DFT results

- MnFe5Sn2 [Amm2]: OFR2 net magnetization 1.7 Bohr magnetons per atom
- Hg3Zn2Te5 [R3m], (11-20) surface, 9.0 Å film: SevenNet-0+D3(BJ) (machine-learned potential) surface energy per unit area 0.3 J/m²
- Ca3Cu4Ga4 [I-43m], zinc atom occupying a copper lattice site, 1/16 substitution: r2SCAN substitutional energy 0.0 eV
- KICl2 [C2/c], (001) surface, 4.3 Å film: SevenNet-l3i5 (machine-learned potential) surface energy per unit area 0.1 J/m²
- ZrPd4Zn5 [P4/mmm]: r2SCAN DOS within ~0.2 eV of EF 0.384 states/eV per atom
- Ta3MoW4B4 [Amm2]: r2SCAN mean atomic volume 13 Å^3/atom
- Ba2CaRuO6 [Fm-3m]: vdW-DF2 (remark: not the ground state) DOS within ~0.2 eV of EF 0.511 states/eV per atom, spin polarization ratio near the Fermi energy 89.65 %, maximum atom-resolved spin moment 1.199 μB
- Zr5GaCdIn [Ima2]: PET-OMat-S (machine-learned potential) formation energy per atom -0.3 eV/atom
- Ti5IrGa2 [I4/mmm], neutral iridium-on-gallium antisite, supercell size: 32 atoms: r2SCAN+SOC DOS within ~0.4 eV of EF 0.826 states/eV per atom
- In6Al2P7Sb [R3m], neutral indium vacancy (site 6 of 6), 48-atom cell, chemical potentials of the pure elements: PBEsol (remark: doubtful) defect formation enthalpy ΔHf 3.7 eV
- Sc2MnNiO6 [P21/c], neutral Mn vacancy, 40-atom cell, from the pure elements: PBEsol (remark: not the ground state) defect formation enthalpy ΔHf 4.7 eV
- MgTiPt6 [P4/mmm], neutral platinum-on-magnesium antisite, 32-atom cell, chemical potentials of the pure elements: r2SCAN+SOC (remark: doubtful: it includes the strain energy of another functional's geometry) defect formation enthalpy ΔHf 2.9 eV
- Si2CN4 [Pc], iron atom occupying a silicon lattice site, 1/8 substitution: HSE06 (remark: doubtful: two programs disagree under PBEsol) substitutional energy 5.0 eV
- MgPbF6 [R-3], tin atom occupying a lead lattice site, 1/4 substitution: HSE06 (remark: doubtful: it includes the strain energy of another functional's geometry) substitutional energy -3.3 eV
- chalcostibite CuSbS2 [Pnma], Ti substituting for Cu, 25% Ti: r2SCAN (remark: doubtful) net spin magnetization integrated over the cell 0.425 μB, maximum atom-resolved spin moment 0.300 μB
- AgBC4N4 [P-43m], titanium atom occupying a silver lattice site, 1/4 substitution: r2SCAN (remark: doubtful: the run may have ended in a false, metastable or unconverged electronic or spin state) calculated electronic gap between occupied and empty levels 0.000 eV
- MgSc3Pt2 [Pmc21], titanium atom occupying a scandium lattice site (site 1 of 3), 1/12 substitution: r2SCAN cell parameter a 4.484 angstrom, unit-cell parameter b 8.162 angstrom, unit-cell parameter c 6.438 angstrom, mean distance between the dopant and its 3 nearest neighbours 2.778 angstrom, change in cell volume per atom -1.931 %
- Zr3Ti3Ge2P [P-62m]: HSE06 DOS within ~0.4 eV of EF 0.288 states/eV per atom
- CsKZn2As2 [P-3m1], (11-20) facet, 10.5 Å slab: r2SCAN surface energy per unit area 0.4 J/m²
- MgSc2TaN4 [P2/m], neutral nitrogen vacancy (next to 2 Mg, 3 Sc and 1 Ta), 32-atom cell, chemical potentials of the pure elements: optB86b-vdW (remark: doubtful: it includes the strain energy of another functional's geometry) defect formation enthalpy ΔHf 4.0 eV
- Sr2Pd4GeAs3 [C222], La substituting for Sr, 1 in 6: r2SCAN cell parameter a 6.221 angstrom, unit-cell parameter b 6.229 angstrom, unit-cell parameter c 10.23 angstrom, mean distance between the dopant and its 16 nearest neighbours 3.352 angstrom, change in cell volume per atom -0.295 %
- In3Ga4P6As [Cm], neutral As-on-Ga antisite (site 4 of 4), 28-atom cell, from the pure elements: SevenNet-l3i5 (machine-learned potential) defect formation enthalpy ΔHf 1.6 eV
- Heusler TaNi2Ga, (110) facet, 10.4 Å slab: r2SCAN+rVV10 vacuum work function 4.6 eV
- ScIn4AlN6 [C2], neutral indium vacancy (site 3 of 4), 36-atom cell, chemical potentials of the pure elements: HSE06 (remark: doubtful: it includes the strain energy of another functional's geometry) defect formation enthalpy ΔHf 5.9 eV